First-principles data

| Compound | Space group | Case | Method | Remark | Result |
|---|---|---|---|---|---|
| orthorhombic Hf2Pt2InSb | Fdd2 | V(In) (q = 0), 24-atom supercell, referenced to the pure elements | DFT (LDA) | doubtful: it includes the strain energy of another functional's geometry | defect formation enthalpy ΔHf 4.15 eV |
| monoclinic Cu2SiS3 | Cc | Fe substituting for Si, 1 in 6 | DFT (LDA) | - | net spin magnetic moment per cell 4 μ_B; maximum site-projected spin moment 3.091 μ_B |
| tetragonal RbBC4N4 | I4_1/a | - | hybrid DFT (HSE06) | - | theoretical max. energy gap near EF 7.870 eV; theoretical HOMO-LUMO gap 7.870 eV |
| GaAl3P2As2 | P3m1 | (11-20) surface, 3.9 Å film | PET-MAD-S 1.6 (machine-learned potential) | - | surface formation energy 0.67 J m-2 |
| marcasite-type RuN2 | - | (100) surface, 6.1 Å slab | hybrid DFT (HSE06) | - | density of electronic states g(E) within roughly 0.2 eV on either side of the Fermi level 0.470 states/eV per atom |
| cubic HfAuCuZn | F-43m | (110) surface, 6.7 Å slab | DFT (LDA) | - | density of electronic states g(E) within roughly 0.2 eV on either side of the Fermi level 0.665 states/eV per atom |
| V2AlC MAX phase | P6_3/mmc | Cu(Al), 25% Cu doping | DFT (r2SCAN) | - | cell length a 2.882 Å; lattice parameter c 13.00 Å; mean distance between the dopant and its 12 nearest neighbours 2.762 Å; volume change per atom -1.163 % |
| hexagonal SrIrZn2 | P6_3/mmc | (10-10) surface, 3.7 Å slab | DFT (PBEsol) | - | theoretical bandgap energy 0.00 eV |